Calculated properties

Within r2SCAN on HSE06 geometries, Rh on Mg's site in MgO (Fm-3m) (charge 0, spin 1/2, about D4h symmetry, nucleus: Mg with 6 O at 2.09 to 2.13 Å, 2.98 Å from the atom with the most spin, mean of 8 alike) (remark: the isotropic part lacks core polarization) is found to have an isotropic HFCC of magnesium-25 of 0.45 MHz and an anisotropic ²⁵Mg hyperfine coupling constant b (A∥ = a + 2b) of -0.14 MHz.
A magnesium-vacancy complex in C (Fd-3m, no. 227) (charge -3, spin 1/2, about Ci symmetry, nucleus: Mg with 6 C at 2.05 to 2.07 Å, part of the defect, 2.06 Å from the atom with the most spin) was studied in HSE06 hybrid DFT (remark: the isotropic part lacks core polarization), where its isotropic HFCC of magnesium-25 equals 9.72 MHz and its anisotropic ²⁵Mg hyperfine coupling constant b (A∥ = a + 2b) equals -0.23 MHz.